Computed values

Compound  Case  Functional  Remark  Result
clean (100) surface of TiN  reaction [C4H9S]* + Hf(NMe2)4 → NMe2* + [C4H9S]Hf(NMe2)3 (Hf(NMe2)4 = tetrakis(dimethylamido)hafnium) at a full inhibitor layer of butanethiol (bound by BuSH → C4H9S* + ½ H2; 5.6 per nm²), less one molecule per cell,, at a gas pressure of 10 Pa, in a 1.78 nm² simulation cell  transition-state theory on optB88-vdW//r2SCAN+rVV10  not checked against measurements; from a constrained structure, not a true saddle; the reference layer relaxed to a lower form; with estimated vibrations  log10 of the fraction of impinging molecules that react at 250 °C -37.1
clean W(110) surface  reaction HfCp2Cl2 → Hf(C5H5)2Cl* + Cl* (HfCp2Cl2 = dichlorobis(cyclopentadienyl)hafnium), at a gas pressure of 10 Pa, in a 1.13 nm² simulation cell  transition-state theory on rev-vdW-DF2//r2SCAN+rVV10  this method missed its lab check on sticking probabilities; an upper limit; no saddle was found  log10 of the fraction of impinging molecules that react at 250 °C 0.0
gas-phase abstraction Ru(PhEt)(chd) + H → Ru(cyclo[CH2CHCHCHCHCH])(PhEt) + H2  PhEt: ethylbenzene, chd: 1,3-cyclohexadiene  transition-state theory with Eckart tunneling on ωB97M-V//ωB97X-D3(BJ)  not checked against measurements  log10 P_rxn (per collision, T = 100 °C, high-pressure limit) -4.3; log10 P_rxn (per collision, T = 200 °C, high-pressure limit) -4.0; log10 P_rxn (per collision, T = 300 °C, high-pressure limit) -3.7; log10 P_rxn (per collision, T = 400 °C, high-pressure limit) -3.5
amorphous WO3 with 4.1 × 10¹⁴ OH/cm² (model of W native oxide)  reaction O-H* + Hf(MeCp)2Me(OMe) → O-Hf(MeCp)2Me* + MeOH (Hf(MeCp)2Me(OMe) = methoxo(methyl)bis(methylcyclopentadienyl)hafnium), at a gas pressure of 10 Pa, in a 1.46 nm² simulation cell  transition-state theory on HSE06-D3(BJ)//r2SCAN+rVV10  r2SCAN+rVV10 missed its lab check on sticking probabilities; an upper limit; no saddle was found; one patch of a glass that a learned potential made  log10 of the fraction of impinging molecules that react at 250 °C 0.0
gas-phase reaction WF6 + SiH(OSiH3)3 → W(Si(OSiH3)3)F5 + HF  second reactant: a molecular model of a hydride; surface modeled: silica  transition-state theory with Eckart tunneling on ωB97M-V//ωB97X-D3(BJ)  not checked against measurements  log10 P_rxn (per collision, T = 100 °C, high-pressure limit) -34.7; log10 P_rxn (per collision, T = 200 °C, high-pressure limit) -28.6; log10 P_rxn (per collision, T = 300 °C, high-pressure limit) -24.5; log10 P_rxn (per collision, T = 400 °C, high-pressure limit) -21.6
amorphous Si3N4 with 4.3 NH2 and 4.3 NH per 100 Å² of surface  reaction N-H* + Hf(OiPr)4 → N-Hf(OiPr)3* + iPrOH (Hf(OiPr)4 = tetraisopropoxohafnium) at a full inhibitor layer of acetylacetone (enol) (bound by Hacac + NH2* → C5H7O2* + NH3; 3.4 per nm²), at a gas pressure of 10 Pa, in a 1.16 nm² simulation cell  transition-state theory on optB88-vdW//r2SCAN+rVV10  not checked against measurements; from a constrained structure, not a true saddle; its edge-sharing tetrahedra may be unusually reactive; one patch of a glass that a learned potential made; the slab has a lower form; with estimated vibrations  log10 of the fraction of impinging molecules that react at 250 °C -48.5
OH-terminated amorphous SiO2 (4.1 OH nm⁻²)  reaction O-H* + Hf(NMe2)4 → O-Hf(NMe2)3* + HNMe2 (Hf(NMe2)4 = tetrakis(dimethylamido)hafnium) at a full inhibitor layer of tris(dimethylamino)(methyl)silane (bound by SiMe(NMe2)3 + H* → SiC5H15N2* + C2H7N; 1.4 per nm²), less one molecule per cell,, at a gas pressure of 10 Pa, in a 1.45 nm² simulation cell  transition-state theory on ωB97M-V//r2SCAN+rVV10  not checked against measurements; an upper limit; one patch of a glass that a learned potential made; the slab has a lower form; with estimated vibrations  log10 of the fraction of impinging molecules that react at 250 °C 0.0
gas-phase ligand exchange Si(CH3)3(N(CH3)2) + AlCl3 → SiCl(CH3)3 + Al(N(CH3)2)Cl2  -  transition-state theory with Eckart tunneling on ωB97M-V//ωB97X-D3(BJ)  not checked against measurements; overstated, as the saddle lies below the reactants; the pair may be trapped as a complex  log10 P_rxn (per collision, T = 100 °C, high-pressure limit) -5.6; log10 P_rxn (per collision, T = 200 °C, high-pressure limit) -5.9; log10 P_rxn (per collision, T = 300 °C, high-pressure limit) -6.1; log10 P_rxn (per collision, T = 400 °C, high-pressure limit) -6.2
gas-phase reaction Ru(cyclo[CHCHCHCHN])(EtCp) + SiH(NH2)3 → RuH(cyclo[CHCHCHCHN]) + Si(NH2)3(cyclo[C(CH2CH3)CHCHCHCH])  second reactant: a molecular model of a hydride on nitride; surface modeled: silicon nitride  transition-state theory with Eckart tunneling on ωB97M-V//ωB97X-D3(BJ)  not checked against measurements; in ωB97M-V at 300 °C it's limited by the products' separation, so only an upper bound; another of the model's groups binds in the highest saddle, which may lie too low  log10 P_rxn (per collision, T = 100 °C, high-pressure limit) -47.1; log10 P_rxn (per collision, T = 200 °C, high-pressure limit) -36.9; log10 P_rxn (per collision, T = 300 °C, high-pressure limit) -30.2; log10 P_rxn (per collision, T = 400 °C, high-pressure limit) -25.5
gas-phase abstraction Ru(CH2CHCHCH2)(PhEt) + CH3 → Ru(cyclo[C(CH2CH2)CHCHCHCHCH])(CH2CHCHCH2) + CH4  PhEt: ethylbenzene  transition-state theory with Eckart tunneling on ωB97M-V//ωB97X-D3(BJ)  not checked against measurements  log10 P_rxn (per collision, T = 100 °C, high-pressure limit) -11.4; log10 P_rxn (per collision, T = 200 °C, high-pressure limit) -10.2; log10 P_rxn (per collision, T = 300 °C, high-pressure limit) -9.3; log10 P_rxn (per collision, T = 400 °C, high-pressure limit) -8.6
OH-terminated amorphous Ta2O5 (4.7 OH nm⁻²)  reaction O-H* + Hf(NEtMe)4 → O-Hf(NEtMe)3* + HNEtMe (Hf(NEtMe)4 = tetrakis(ethylmethylamido)hafnium), at a gas pressure of 10 Pa, in a 1.27 nm² simulation cell  transition-state theory on rev-vdW-DF2//r2SCAN+rVV10  this method missed its lab check on sticking probabilities; an upper limit; no saddle was found; one patch of a glass that a learned potential made; the slab has a lower form  log10 of the fraction of impinging molecules that react at 250 °C 0.0
gas-phase reaction CoCp2 + Si(NH2)4 → Co(NHSi(NH2)3)Cp + CpH  second reactant: a molecular model of an amino group; surface modeled: silicon nitride  transition-state theory with Eckart tunneling on ωB97M-V//ωB97X-D3(BJ)  not checked against measurements; another of the model's groups binds in the highest saddle, which may lie too low; needs a change of spin, so may be far slower  log10 of the reaction probability per collision (100 °C, quartet path, high-pressure limit) -16.8; log10 of the reaction probability per collision (200 °C, quartet path, high-pressure limit) -14.3; log10 of the reaction probability per collision (300 °C, quartet path, high-pressure limit) -12.7; log10 of the reaction probability per collision (400 °C, quartet path, high-pressure limit) -11.5
clean Mo(110) surface  reaction MoF6 → MoF4* + F* + F*, at a gas pressure of 10 Pa, in a 1.12 nm² simulation cell  transition-state theory on r2SCAN+rVV10  this method missed its lab check on sticking probabilities; an upper limit; no saddle was found  log10 of the fraction of impinging molecules that react at 250 °C 0.0
the gas-phase reaction Ru(C2H5)Cp(CO) + SiH(OSiH3)3 → RuH(Si(OSiH3)3)(C2H5)Cp(CO)  second reactant: a molecular model of a hydride; surface modeled: silica  transition-state theory with Eckart tunneling on ωB97M-V//ωB97X-D3(BJ)  not checked against measurements  log10 P_rxn (per collision, T = 100 °C, high-pressure limit) -10.8; log10 P_rxn (per collision, T = 200 °C, high-pressure limit) -9.9; log10 P_rxn (per collision, T = 300 °C, high-pressure limit) -9.3; log10 P_rxn (per collision, T = 400 °C, high-pressure limit) -8.8
vapor-phase ligand metathesis of GeCl4 with SiH2I2 giving GeCl3I and SiH2ClI  -  transition-state theory with Eckart tunneling on ωB97M-V//ωB97X-D3(BJ)  not checked against measurements  log10 P_rxn (per collision, T = 100 °C, high-pressure limit) -26.3; log10 P_rxn (per collision, T = 200 °C, high-pressure limit) -21.9; log10 P_rxn (per collision, T = 300 °C, high-pressure limit) -19.0; log10 P_rxn (per collision, T = 400 °C, high-pressure limit) -17.0
MoO2I2 + NH3 → MoO(NH2)(OH)I2 (addition, gas phase)  -  transition-state theory with Eckart tunneling on ωB97M-V//ωB97X-D3(BJ)  not checked against measurements; may be far slower at low pressure  log10 P_rxn (per collision, T = 100 °C, high-pressure limit) -18.4; log10 P_rxn (per collision, T = 200 °C, high-pressure limit) -15.5; log10 P_rxn (per collision, T = 300 °C, high-pressure limit) -13.6; log10 P_rxn (per collision, T = 400 °C, high-pressure limit) -12.2
VOCl3 + HCl → V(OH)Cl4 (addition, gas phase)  -  transition-state theory with Eckart tunneling on ωB97M-V//ωB97X-D3(BJ)  not checked against measurements; may be far slower at low pressure  log10 P_rxn (per collision, T = 100 °C, high-pressure limit) -21.3; log10 P_rxn (per collision, T = 200 °C, high-pressure limit) -17.7; log10 P_rxn (per collision, T = 300 °C, high-pressure limit) -15.3; log10 P_rxn (per collision, T = 400 °C, high-pressure limit) -13.6
the gas-phase abstraction MoF6 + CH3 → MoF5 + CH3F  -  transition-state theory with Eckart tunneling on ωB97M-V//ωB97X-D3(BJ)  not checked against measurements  log10 P_rxn (per collision, T = 100 °C, high-pressure limit) -5.3; log10 P_rxn (per collision, T = 200 °C, high-pressure limit) -4.7; log10 P_rxn (per collision, T = 300 °C, high-pressure limit) -4.3; log10 P_rxn (per collision, T = 400 °C, high-pressure limit) -4.0
hydroxylated w-ZnO(0001) with 5.6 bridging OH nm⁻²  reaction Hf(NMe2)4 → Hf(NMe2)3* + NMe2* (with further changes of bonds; Hf(NMe2)4 = tetrakis(dimethylamido)hafnium), at a gas pressure of 10 Pa, in a 1.08 nm² simulation cell  transition-state theory on r2SCAN+rVV10  this method missed its lab check on sticking probabilities; crowded by its periodic images; the polar slab has an unscreened field; the saddle may be that of another motion; with estimated vibrations  log10 of the fraction of impinging molecules that react at 250 °C 0.0
a-MoO3 with 4.1 OH/nm² (Mo native oxide model)  reaction O-H* + Hf(OtBu)4 → O-Hf(OtBu)3* + tBuOH (Hf(OtBu)4 = tetrakis(tert-butoxo)hafnium), at a gas pressure of 10 Pa, in a 1.46 nm² simulation cell  transition-state theory on r2SCAN+rVV10  this method missed its lab check on sticking probabilities; an upper limit; no saddle was found; one patch of a glass that a learned potential made; with estimated vibrations  log10 of the fraction of impinging molecules that react at 250 °C 0.0
protolytic cleavage of a ligand from WF6 by (CH3)2NNH2 yielding W(CH3N(CH3)NH)F5 and HF in the gas phase  -  transition-state theory with Eckart tunneling on ωB97M-V//ωB97X-D3(BJ)  this method missed its lab check on rates  log10 P_rxn (per collision, T = 100 °C, high-pressure limit) -15.4; log10 P_rxn (per collision, T = 200 °C, high-pressure limit) -13.5; log10 P_rxn (per collision, T = 300 °C, high-pressure limit) -12.2; log10 P_rxn (per collision, T = 400 °C, high-pressure limit) -11.3
reaction of SnCl4 with SiH2Cl2 to form Sn(SiHCl2)Cl3 and HCl in the gas phase  -  transition-state theory with Eckart tunneling on ωB97M-V//ωB97X-D3(BJ)  not checked against measurements  log10 P_rxn (per collision, T = 100 °C, high-pressure limit) -34.8; log10 P_rxn (per collision, T = 200 °C, high-pressure limit) -28.5; log10 P_rxn (per collision, T = 300 °C, high-pressure limit) -24.4; log10 P_rxn (per collision, T = 400 °C, high-pressure limit) -21.4
hexagonal La2O3(0001) surface with a hydroxyl density of 10.0 OH/nm²  reaction OH* + BuSH → SBu* + H2O (BuSH = butanethiol), at a gas pressure of 10 Pa, in a 1.20 nm² simulation cell  transition-state theory on optB88-vdW//r2SCAN+rVV10  r2SCAN+rVV10 missed its lab check on sticking probabilities; an upper limit; no saddle was found; the slab has a lower form; the surface has many forms, and lower ones may exist  log10 of the fraction of impinging molecules that react at 250 °C -0.2
gas-phase ligand exchange GeCl4 + Al(N(CH3)2)3 → GeCl3N(CH3)2 + Al(N(CH3)2)2Cl  -  transition-state theory with Eckart tunneling on ωB97M-V//ωB97X-D3(BJ)  not checked against measurements; overstated, as the saddle lies below the reactants  log10 P_rxn (per collision, T = 100 °C, high-pressure limit) -4.9; log10 P_rxn (per collision, T = 200 °C, high-pressure limit) -5.1; log10 P_rxn (per collision, T = 300 °C, high-pressure limit) -5.2; log10 P_rxn (per collision, T = 400 °C, high-pressure limit) -5.3
vapor-phase ligand metathesis of Al(C2H5)3 with Si2H6 giving AlH(C2H5)2 and CH3CH2SiH2SiH3  -  transition-state theory with Eckart tunneling on ωB97M-V//ωB97X-D3(BJ)  not checked against measurements  log10 P_rxn (per collision, T = 100 °C, high-pressure limit) -18.0; log10 P_rxn (per collision, T = 200 °C, high-pressure limit) -15.5; log10 P_rxn (per collision, T = 300 °C, high-pressure limit) -13.8; log10 P_rxn (per collision, T = 400 °C, high-pressure limit) -12.6
gas-phase reaction NbI5 + N2H4 → Nb(NH2NH)I4 + HI  -  transition-state theory with Eckart tunneling on ωB97M-V//ωB97X-D3(BJ)  this method missed its lab check on rates; overstated, as the saddle lies below the reactants  log10 P_rxn (per collision, T = 100 °C, high-pressure limit) -0.1; log10 P_rxn (per collision, T = 200 °C, high-pressure limit) -1.0; log10 P_rxn (per collision, T = 300 °C, high-pressure limit) -2.0; log10 P_rxn (per collision, T = 400 °C, high-pressure limit) -2.7
clean Ru(0001) surface  reaction HfI4 → HfI3* + I* at a full inhibitor layer of trimethoxy(propyl)silane (bound by Si(nPr)(OMe)3 → SiC6H15O3* + ½ H2; 1.9 per nm²), at a gas pressure of 10 Pa, in a 1.57 nm² simulation cell  transition-state theory on r2SCAN+rVV10  not checked against measurements; from a constrained structure, not a true saddle; the inhibitors move aside, over an unknown barrier; the top may be a constrained point on the way into the layer; with estimated vibrations  log10 of the fraction of impinging molecules that react at 250 °C 0.0
vapor-phase ligand metathesis of SiHCl3 with AlH3 giving SiH2Cl2 and AlH2Cl  -  transition-state theory with Eckart tunneling on ωB97M-V//ωB97X-D3(BJ)  not checked against measurements; overstated, as the saddle lies below the reactants  log10 P_rxn (per collision, T = 100 °C, high-pressure limit) -5.1; log10 P_rxn (per collision, T = 200 °C, high-pressure limit) -5.0; log10 P_rxn (per collision, T = 300 °C, high-pressure limit) -4.8; log10 P_rxn (per collision, T = 400 °C, high-pressure limit) -4.7
gas-phase protolysis Rh(EtCp)(CO)2 + HI → RhI(CO)2 + EtCpH  EtCpH: 1-ethylcyclopentadiene  transition-state theory with Eckart tunneling on ωB97M-V//ωB97X-D3(BJ)  this method missed its lab check on rates  log10 P_rxn (per collision, T = 100 °C, high-pressure limit) -15.2; log10 P_rxn (per collision, T = 200 °C, high-pressure limit) -13.0; log10 P_rxn (per collision, T = 300 °C, high-pressure limit) -11.5; log10 P_rxn (per collision, T = 400 °C, high-pressure limit) -10.4
gas-phase reaction HCl + SiF(OSiH3)3 → HF + SiCl(OSiH3)3  second reactant: a molecular model of a fluoride; surface modeled: silica  transition-state theory with Eckart tunneling on ωB97M-V//ωB97X-D3(BJ)  not checked against measurements  log10 P_rxn (per collision, T = 100 °C, high-pressure limit) -27.0; log10 P_rxn (per collision, T = 200 °C, high-pressure limit) -22.2; log10 P_rxn (per collision, T = 300 °C, high-pressure limit) -19.1; log10 P_rxn (per collision, T = 400 °C, high-pressure limit) -16.8
the gas-phase reaction Mo(N(CH3)2)4 + cyclo[CH2SiH2CH2SiH2] → Mo(CH2SiH2CH2SiH2N(CH3)2)(N(CH3)2)3  second reactant: a molecular model of a carbosilane ring of two Si; surface modeled: a low-k organosilicate  transition-state theory with Eckart tunneling on ωB97M-V//ωB97X-D3(BJ)  not checked against measurements; another of the model's groups binds in the highest saddle, which may lie too low  log10 P_rxn (per collision, T = 100 °C, high-pressure limit) -15.0; log10 P_rxn (per collision, T = 200 °C, high-pressure limit) -13.3; log10 P_rxn (per collision, T = 300 °C, high-pressure limit) -12.2; log10 P_rxn (per collision, T = 400 °C, high-pressure limit) -11.3
clean Cu(111) surface  reaction [CH3S]* + HfCl4 → Cl* + [CH3S]HfCl3 at a full inhibitor layer of methanethiol (bound by MeSH → CH3S* + ½ H2; 6.1 per nm²), less one molecule per cell,, at a gas pressure of 10 Pa, in a 1.48 nm² simulation cell  transition-state theory on optB88-vdW//r2SCAN+rVV10  not checked against measurements; no saddle was found; the products lie above the transition state; with estimated vibrations  log10 of the fraction of impinging molecules that react at 250 °C -4.7